Calculated properties

[PW6B95-D3(BJ) on a saddle from the learned potential OrbMol-v2] the gas-phase addition RuO4 + H2S → RuO3(OH)(SH) (remark: not checked against measurements; DFT didn't confirm this saddle): singlet TS electronic energy with respect to the isolated reactants = 100.1 kJ mol⁻¹